DFT results

formula	space group	functional	elastic stiffness c44 [GPa]	Voigt-Reuss-Hill Poisson ratio ν_VRH	isotropic aggregate VP [km s⁻¹]	shear sound speed (polycrystalline) [km s⁻¹]	Debye temperature from elastic constants [K]
Al₂CTe	I4̄2d	PET-OMat-S (machine-learned potential)	79.06	0.247	6.120	3.548	439.9
HgZnSn₂Sb₄	I4̄	PET-OMat-S (machine-learned potential)	23.09	0.310	3.096	1.623	165.9
AgHgAsO₄	I4̄	MACE-MPA-0 (machine-learned potential)	4.99	0.378	2.663	1.179	152.1
Ag₂CdGeTe₄	I4̄2m	PBEsol	20.15	0.363	3.292	1.526	162.5
CoRhF₆	R3̄	PET-OMat-S (machine-learned potential)	42.92	0.156	3.926	2.506	349.0
BaSrCa2Zn	P4/mmm	PET-OMat-S (machine-learned potential)	7.01	0.294	3.119	1.686	157.9
CdSn₃S₄	P4/mmm	HSE06	16.24	0.288	4.279	2.333	270.1
Cd₃MgSe₂Te₂	P3m1	PET-OMat-S (machine-learned potential)	11.93	0.342	3.413	1.672	175.1